| Compound | Symmetry | System | Functional | Result |
|---|---|---|---|---|
| Y$_2$RhGa$_6$ | P$\bar{3}$ | neutral vacancy on the yttrium sublattice, 27-atom cell | WC | density of states N(E) averaged over approximately E$_F$ ± 0.4 eV 0.507 states/eV per atom |
| Y$_8$SiTe$_3$Se$_3$ | R$\bar{3}$m | neutral tellurium on the selenium site, 30-atom cell | PBEsol | density of states N(E) averaged over approximately E$_F$ ± 0.4 eV 0.464 states/eV per atom |
| Hf$_6$IrSb$_2$ | P31m | neutral vacancy on the hafnium sublattice (13-fold site), 27-atom cell | r2SCAN+D3(BJ) | density of states N(E) averaged over approximately E$_F$ ± 0.4 eV 0.704 states/eV per atom |
| Hf$_3$NbAl$_8$ | Cm | zinc-for-aluminum substitution (site 2 of 4), 1 in 24 | HSE06 | density of states N(E) averaged over approximately E$_F$ ± 0.4 eV 0.285 states/eV per atom |
| Y4AgZn | P4/mmm | neutral Y vacancy (next to 4 Zn), 24-atom cell | r2SCAN | density of states N(E) averaged over approximately E$_F$ ± 0.4 eV 1.066 states/eV per atom |
| Sc$_4$IrZn$_3$ | P4/mmm | neutral vacancy on the iridium sublattice, 32-atom cell | r2SCAN | density of states N(E) averaged over approximately E$_F$ ± 0.4 eV 0.591 states/eV per atom |
| InSb (indium antimonide) | Cmcm | manganese-for-indium substitution (site 1 of 2), 8.33% Mn | PBEsol | density of states N(E) averaged over approximately E$_F$ ± 0.4 eV 0.395 states/eV per atom; spin polarization around the Fermi energy -2.62 %; cell spin magnetic moment 4.122 μ_B; highest spin magnetic moment among all atomic sites 4.119 μ_B |
| Sc$_3$In$_2$Al | P4/mmm | neutral vacancy on the aluminum sublattice, 24-atom cell | PBEsol | density of states N(E) averaged over approximately E$_F$ ± 0.4 eV 0.881 states/eV per atom |
| tau-Co$_{20}$Al$_3$B$_6$ | - | oxygen-for-boron substitution, 1 in 6 | HSE06 | density of states N(E) averaged over approximately E$_F$ ± 0.4 eV 0.254 states/eV per atom; spin polarization around the Fermi energy -21.24 %; cell spin magnetic moment 30.41 μ_B; highest spin magnetic moment among all atomic sites 1.948 μ_B |
| NaCl-type scandium monosulfide | - | tellurium-for-sulfur substitution, 1 in 16 | vdW-DF2 | density of states N(E) averaged over approximately E$_F$ ± 0.4 eV 0.673 states/eV per atom |
| ScCrO$_4$ | I4$_1$/amd | tungsten-for-chromium substitution, 1 in 6 | r2SCAN | density of states N(E) averaged over approximately E$_F$ ± 0.4 eV 0.256 states/eV per atom; spin polarization around the Fermi energy 99.92 %; cell spin magnetic moment 6 μ_B; highest spin magnetic moment among all atomic sites 1.175 μ_B |
| CoCu$_3$Ni | Cm | - | r2SCAN+rVV10 | density of states N(E) averaged over approximately E$_F$ ± 0.4 eV 0.611 states/eV per atom; spin polarization around the Fermi energy -48.75 %; highest spin magnetic moment among all atomic sites 1.933 μ_B |
| La2Ir4RhGe3 | P-4m2 | neutral La vacancy, 30-atom cell | r2SCAN | density of states N(E) averaged over approximately E$_F$ ± 0.4 eV 0.557 states/eV per atom |
| TiNb$_2$Ru$_4$Al | R$\bar{3}$m | - | N12 | density of states N(E) averaged over approximately E$_F$ ± 0.4 eV 0.667 states/eV per atom |
| Ti$_5$V$_3$C$_4$ | Cm | - | PBEsol | density of states N(E) averaged over approximately E$_F$ ± 0.4 eV 0.704 states/eV per atom |
| Sc$_6$ON$_4$ | C2/m | - | r2SCAN | density of states N(E) averaged over approximately E$_F$ ± 0.4 eV 0.274 states/eV per atom; Hill shear modulus 131.2 GPa; Hill-averaged Young's modulus 313.9 GPa; enthalpy of mixing ΔH$_{mix}$ from the C2/m end members Sc$_6$N$_5$ and Sc$_6$O$_5$ -39.25 meV per atom; Poisson's ratio from the Hill-averaged bulk and shear moduli 0.197; polycrystalline longitudinal sound velocity 9.152 km s⁻¹ |
| PtNiCu2Al6 | P3m1 | neutral Al vacancy (site 3 of 6), 30-atom cell | vdW-DF2 | density of states N(E) averaged over approximately E$_F$ ± 0.4 eV 0.230 states/eV per atom |
| TiNi2CuAl2 | Amm2 | - | HSE06 | density of states N(E) averaged over approximately E$_F$ ± 0.4 eV 0.493 states/eV per atom |
| ScFeAl$_5$ | P4/mmm | molybdenum-for-iron substitution, 1 in 4 | optB88-vdW | density of states N(E) averaged over approximately E$_F$ ± 0.4 eV 0.476 states/eV per atom |
| Ti$_2$NbSi$_6$ | C222 | arsenic-for-silicon substitution (14-fold site), 1 in 24 | r2SCAN+SOC | density of states N(E) averaged over approximately E$_F$ ± 0.4 eV 0.287 states/eV per atom |
| Magnéli phase Ti6O11 | P-1 | - | PBEsol | density of states N(E) averaged over approximately E$_F$ ± 0.4 eV 0.520 states/eV per atom; spin polarization around the Fermi energy 14.49 %; highest spin magnetic moment among all atomic sites 0.249 μ_B |
| MoP2 | Cmc21 | Sb substituting for P (4-fold site), 1 in 24 | OFR2 | density of states N(E) averaged over approximately E$_F$ ± 0.4 eV 0.189 states/eV per atom |
| Ti$_4$Ru$_5$Al | P4/mmm | hafnium-for-titanium substitution (14-fold site), 12.5% Hf | r2SCAN+SOC | density of states N(E) averaged over approximately E$_F$ ± 0.4 eV 0.279 states/eV per atom |
| Co$_3$Ni | P6$_3$/mmc | neutral vacancy on the cobalt sublattice, 24-atom cell | r2SCAN | density of states N(E) averaged over approximately E$_F$ ± 0.4 eV 0.769 states/eV per atom; spin polarization around the Fermi energy -65.55 %; cell spin magnetic moment 35 μ_B; highest spin magnetic moment among all atomic sites 1.975 μ_B |
| La$_5$SnGe$_2$ | Fmmm | neutral vacancy on the lanthanum sublattice (14-fold site), 32-atom cell | r2SCAN+SOC | density of states N(E) averaged over approximately E$_F$ ± 0.4 eV 0.939 states/eV per atom |
| Ti3CrN4 | Pmmm | W substituting for Ti (site 2 of 2), 1 in 12 | SOGGA | density of states N(E) averaged over approximately E$_F$ ± 0.4 eV 0.479 states/eV per atom; spin polarization around the Fermi energy 13.20 %; highest spin magnetic moment among all atomic sites 2.334 μ_B |
| Sr$_2$IrCo | R3m | - | vdW-DF2 | density of states N(E) averaged over approximately E$_F$ ± 0.4 eV 0.877 states/eV per atom; spin polarization around the Fermi energy -37.47 %; highest spin magnetic moment among all atomic sites 1.195 μ_B |
| Hf$_5$Ru$_3$ | P4/mmm | gold-for-ruthenium substitution (site 1 of 2), 1 in 12 | PBEsol | density of states N(E) averaged over approximately E$_F$ ± 0.4 eV 0.701 states/eV per atom |
| ZrTi6Sn4 | R-3m | - | r2SCAN | density of states N(E) averaged over approximately E$_F$ ± 0.4 eV 0.988 states/eV per atom |
| YCu6O8 | Fm-3m | B substituting for O, 1 in 32 | PBEsol | density of states N(E) averaged over approximately E$_F$ ± 0.4 eV 0.494 states/eV per atom |
| Pt$_4$NiCu$_{11}$ | Fmmm | neutral vacancy on the copper sublattice (site 3 of 5), 32-atom cell | BEEF-vdW | density of states N(E) averaged over approximately E$_F$ ± 0.4 eV 0.638 states/eV per atom |
| Ta2Nb2CN3 | P-3m1 | - | HSE06 | density of states N(E) averaged over approximately E$_F$ ± 0.4 eV 0.297 states/eV per atom |